First-principles data

compound	space group	functional	result
MoRu3 intermetallic	Pmm2, No. 25	DFT-r2SCAN	Mo 4d projected DOS at the Fermi level (states/eV per Mo atom) 0.71; Ru 4d projected DOS at the Fermi level (states/eV per Ru atom) 0.87
potassium copper americium sulfide KCuAm2S4	Cmcm, No. 63	DFT-r2SCAN	Cu 3d projected DOS at the Fermi level (states/eV per Cu atom) 0.25; Am 6d projected DOS at the Fermi level (states/eV per Am atom) 0.080; Am 5f projected DOS at the Fermi level (states/eV per Am atom) 1.61; S 3p projected DOS at the Fermi level (states/eV per S atom) 0.26
Ca4GaSn3 intermetallic	Pmm2, No. 25	DFT-r2SCAN	Ca 3d projected DOS at the Fermi level (states/eV per Ca atom) 0.22; Ga 4s projected DOS at the Fermi level (states/eV per Ga atom) 0.018; Ga 4p projected DOS at the Fermi level (states/eV per Ga atom) 0.33; Sn 5s projected DOS at the Fermi level (states/eV per Sn atom) 0.013; Sn 5p projected DOS at the Fermi level (states/eV per Sn atom) 0.18
V3WTe7Se	R3m, No. 160	r²SCAN+rVV10	V 3d projected DOS at the Fermi level (states/eV per V atom) 0.24; W 5d projected DOS at the Fermi level (states/eV per W atom) 0.19; Te 5s projected DOS at the Fermi level (states/eV per Te atom) 0.002; Te 5p projected DOS at the Fermi level (states/eV per Te atom) 0.033; Se 4p projected DOS at the Fermi level (states/eV per Se atom) 0.095
SrCo3Pd4O12	Im-3	r²SCAN+U	Sr 4d projected DOS at the Fermi level (states/eV per Sr atom) 0.021; Co 3d projected DOS at the Fermi level (states/eV per Co atom) 0.27; Pd 4d projected DOS at the Fermi level (states/eV per Pd atom) 0.69; O 2p projected DOS at the Fermi level (states/eV per O atom) 0.23
Ti4Ir7Sn6 intermetallic	Im-3m, No. 229	DFT-r2SCAN	Ti 3d projected DOS at the Fermi level (states/eV per Ti atom) 1.03; Ir 5d projected DOS at the Fermi level (states/eV per Ir atom) 0.20; Sn 5s projected DOS at the Fermi level (states/eV per Sn atom) 0.009; Sn 5p projected DOS at the Fermi level (states/eV per Sn atom) 0.055
bismuth cobalt rhodium oxide Bi2CoRhO6	P21/c, No. 14	r²SCAN+U	Bi 6s projected DOS at the Fermi level (states/eV per Bi atom) 0.064; Bi 6p projected DOS at the Fermi level (states/eV per Bi atom) 0.042; Co 3d projected DOS at the Fermi level (states/eV per Co atom) 0.089; Rh 4d projected DOS at the Fermi level (states/eV per Rh atom) 0.96; O 2p projected DOS at the Fermi level (states/eV per O atom) 0.20
VFeAu intermetallic	I4mm, No. 107	DFT-r2SCAN	V 3d projected DOS at the Fermi level (states/eV per V atom) 0.70; Fe 3d projected DOS at the Fermi level (states/eV per Fe atom) 0.37; Au 5d projected DOS at the Fermi level (states/eV per Au atom) 0.12
TaPt12Sn3 intermetallic	P4/mmm, No. 123	DFT-r2SCAN	Ta 5d projected DOS at the Fermi level (states/eV per Ta atom) 0.22; Pt 5d projected DOS at the Fermi level (states/eV per Pt atom) 0.17; Sn 5s projected DOS at the Fermi level (states/eV per Sn atom) 0.005; Sn 5p projected DOS at the Fermi level (states/eV per Sn atom) 0.24
UFe2Ni intermetallic	P4/mmm, No. 123	DFT-r2SCAN	U 6d projected DOS at the Fermi level (states/eV per U atom) 0.22; U 5f projected DOS at the Fermi level (states/eV per U atom) 1.12; Fe 3d projected DOS at the Fermi level (states/eV per Fe atom) 0.67; Ni 3d projected DOS at the Fermi level (states/eV per Ni atom) 0.38
Ta2Mn3Al	P63/mmc	DFT-r2SCAN	Ta 5d projected DOS at the Fermi level (states/eV per Ta atom) 0.53; Mn 3d projected DOS at the Fermi level (states/eV per Mn atom) 0.48; Al 3p projected DOS at the Fermi level (states/eV per Al atom) 0.12
BaCa2Mg9 intermetallic	R-3m, No. 166	DFT-r2SCAN	Ba 5d projected DOS at the Fermi level (states/eV per Ba atom) 1.15; Ca 3d projected DOS at the Fermi level (states/eV per Ca atom) 0.91